Computed values

compound & symmetry & system & functional & remark & result & lab value \\
\hline
Fe6Ge6Nb & P6/mmm & (0001) slab, terminated by a half-occupied layer of Ge over Ge & DFT-r2SCAN & - & work function 5.1 eV & - \\
AgBa2O6Te & I4/m & (001) slab, terminated by a half-occupied layer of Ba over O & DFT-r2SCAN & - & surface energy σ 1.0 J/m2 & - \\
In2OY4 & P21/m & neutral In vacancy, 2e site (0.69, 0.25, 0.03), under In-rich conditions & DFT-r2SCAN & - & formation energy without structural relaxation 2.60 eV; total moment difference (final − initial) 1.8 μB & - \\
TiVGeC & P63/mmc & substitutionally disordered alloy & DFT-r2SCAN & - & alloy formation energy relative to the end members 10.8 meV per atom; alloy interaction parameter 0.086 eV per shared site; ρ 6.11 g/cc; excess volume over the linear Vegard interpolation between end members -0.3 % & - \\
bismuth sulphide & C2/m & (20-1) slab, terminated by S over S and 2 Bi & r2SCAN+rVV10 & - & mean of the two principal surface stresses (tension positive) 0.5 N/m & - \\
ordered Ga0.25Al0.75N & Cm & N self-interstitial & r2SCAN with HSE06 band edges & - & no-phonon line energy for electron trapping by the defect in charge state 0 2.30 eV; lattice relaxation energy for electron capture by the 0 charge state 0.96 eV; mean phonon energy of the q → q − 1 electron-capture transition with q = 0 96 meV; lower limit of the Huang-Rhys parameter for electron capture at q = 0 10.0; classical barrier for electron capture by multiphonon emission at a center of charge 0 0.47 eV; PL peak position for radiative electron capture by the 0 charge state 1.34 eV & - \\
orthorhombic lanthanum lutetium oxide & - & (010) slab, terminated by a half-occupied layer of LaO over O & DFT-r2SCAN & - & offset of the empty surface band minimum below the bulk CBM 1.54 eV; mean of the two principal surface stresses (tension positive) 0.3 N/m & - \\
Gd2Cu2In & P4/mbm & (110) surface, ending in Gd over 2 In & DFT-r2SCAN & - & work function 3.5 eV & - \\
silicon(IV) selenide & P21/c & Se self-interstitial & r2SCAN+rVV10 with HSE06 band edges & further charges may be stable & FWHM at room temperature of the luminescence from electron capture by a centre of charge +1 0.26 eV & - \\
AsInSe3 & C2/m & Se-on-In antisite defect & DFT-HSE06 & further charges may be stable & ε(+/-) − Ev 0.33 eV; Ec − ε(+/-) 0.55 eV & - \\
α-zirconium & - & (0001) slab, terminated by Zr over Zr & DFT-r2SCAN & - & surface energy σ 1.8 J/m2 & Zr (α (hcp), P63/mmc): mean surface energy = 1.9 J/m² \\
AlTi2O5 & Cmcm & (023) surface, ending in O over 2 O & DFT-r2SCAN & - & surface energy σ 0.9 J/m2 & - \\
BaP2 & P21/c & (10-1) slab, terminated by Ba over Ba and P and, on the other side, terminated by Ba over P & r2SCAN+rVV10 & - & average surface energy 0.74 J/m2; isotropic part of the mean tensile surface stress 0.8 N/m & - \\
mercury(II) telluride & P3221 & F dopant on a Te site & r2SCAN+rVV10 with HSE06 band edges & - & ε(+/-) − Ev 0.41 eV; Ec − ε(+/-) 0.54 eV & - \\
thortveitite-type lutetium disilicate & - & Mg dopant on a Lu site & DD-RSH-CAM & - & no-phonon line energy for electron trapping by the defect in charge state 0 6.09 eV; lattice relaxation energy for electron capture by the 0 charge state 1.74 eV; mean phonon energy of the q → q − 1 electron-capture transition with q = 0 75 meV; lower limit of the Huang-Rhys parameter for electron capture at q = 0 23.2; classical barrier for electron capture by multiphonon emission at a center of charge 0 2.73 eV; PL peak position for radiative electron capture by the 0 charge state 4.35 eV & - \\
IrSm3 & Pnma & (010) slab, terminated by Sm over SmIr & DFT-r2SCAN & - & mean of the two principal surface stresses (tension positive) 0.5 N/m & - \\